orthorhombic Hf0.5Zr0.5O2 between W(001) electrodes, Zr atom (bonded to 6 O at 2.07 to 2.53 Å and 1 H at 2.31 Å; bonded to the added H; 2.5 Å into the orthorhombic Hf0.5Zr0.5O2 from the electrode's outer plane that the polarization points away from) at interstitial H (1.5 Å into the orthorhombic Hf0.5Zr0.5O2 from the electrode's outer plane that the polarization points away from) in a stack by r2SCAN ΔSCF (remark: atoms' shifts narrowly missed their lab check; one small model of the interface; without the defect, a final state screened by an electron from the metal, up to 1 eV under the poorly screened one; a final state screened by an electron from the metal, up to 1 eV under the poorly screened one) → ΔEB(Zr 3d) relative to the same atom in the defect-free system 0.24 eV
amorphous SiO2 with an orthorhombic Hf0.5Zr0.5O2(100) overlayer, Zr atom (bonded to 6 O at 2.04 to 2.28 Å; 3.8 Å from the defect's centre; 1.4 Å into the orthorhombic Hf0.5Zr0.5O2 from the interface) at an O vacancy with added H (charge +3; 1.4 Å into the amorphous SiO2 from the interface) in a stack by r2SCAN ΔSCF on HSE06 geometries (remark: atoms' shifts narrowly missed their lab check; one small model of the interface; the alloy is an ordered stand-in; includes a wider rearrangement of the stack; atoms move off their sites; the passivant doesn't stay bonded at the defect) → ΔEB(Zr 3d) relative to the same atom in the defect-free system 1.23 eV
C-type yttrium sesquioxide, Zr_Y, charge -1, on the Y site with 6 O at 2.25 to 2.33 Å, atom: Zr with 6 O at 2.11 to 2.74 Å, part of the defect by PBEsol ΔSCF on r2SCAN geometries (remark: such values missed their lab check, which had only other elements) → Zr 3d BE shift referenced to the zirconium-on-yttrium defect with charge +1 -1.75 eV
m-zirconium(IV) oxide, Te_O, charge +2, on the O site with 3 Zr at 2.05 to 2.16 Å, atom: Zr with 6 O at 2.03 to 2.29 Å and 1 Te at 2.63 Å, 2.5 Å from the defect by HSE06 ΔSCF on r2SCAN geometries (remark: such values missed their lab check, which had only other elements; less sure, as charge may have moved towards the hole) → change in zirconium 3d binding energy from its perfect-crystal value -0.26 eV
β-gallium sesquioxide, O_i–Zr_Ga, charge -1, on the Ga site with 6 O at 1.94 to 2.07 Å, atom: Zr with 7 O at 2.04 to 2.33 Å, part of the defect by PBEsol ΔSCF on r2SCAN geometries (remark: such values missed their lab check, which had only other elements) → Zr 3d BE shift referenced to the zirconium-on-gallium defect with charge +1 -1.57 eV
α-Al2O3 (R-3c), C on Al's site next to Zr on Al's site, charge +2, atom: Zr with 6 O at 2.03 to 2.07 Å, part of the defect by HSE06 ΔSCF on r2SCAN geometries (remark: such values missed their lab check, which had only other elements) → Zr 3d BE shift referenced to the zirconium-on-aluminum defect with charge +1 -0.42 eV